Simulation summary

Calculations on a vacancy on a W site near the interface of amorphous HfO₂ on monolayer WS₂ (z = 3.1 Å into the ML WS₂ from interface 2, site with 6 S nearest neighbours) with r²SCAN+rVV10 (remark: one site in one model; a metastable level in HSE06; the carrier is trapped on other atoms nearby; the same calculation in HSE06 missed its lab check) yield an ε(0/-1) − E_VBM (monolayer WS₂) of 0.56 eV.